* AuPb₃Ag₃Sb (space group Pmm2): PBEsol length of lattice vector a 4.492 Å, lattice constant b 9.209 Å, unit cell dimension c 4.566 Å
* vacancy-ordered double perovskite PtCs₂Cl₆: r²SCAN static k value 5.0
* NiNbO4 (space group P2/c), (001) surface, 5.0 Å film: PBEsol magnetic moment 0.17 μ_B/atom
* MoWSi₄ (space group P4/mmm), neutral Si antisite on the Mo site, calculated in a cell of 24 atoms: r²SCAN density of states within about 0.4 eV of the Fermi energy 0.245 states/eV per atom
* PbSiGe₂ (space group P4̄m2), neutral Ge self-interstitial, 32-atom cell, μi = μi(pure element): PBEsol (remark: doubtful: the cells may differ in a second way, such as a distortion that only some of them made, so their differences needn't come from the stated change) ΔEf 1.32 eV
* 1T-PtSSe, 2D form, layer number N = 1: rev-vdW-DF2 formation energy -0.33 eV atom⁻¹
* Pb₄LiRh (space group I422): r²SCAN density of states within about 0.4 eV of the Fermi energy 0.448 states/eV per atom
* In2GaAs3 (space group P3m1), Sb substituting for As (site 2 of 6), 1 in 18: PBE (remark: doubtful: it includes the strain energy of another functional's geometry) substitution energy 0.42 eV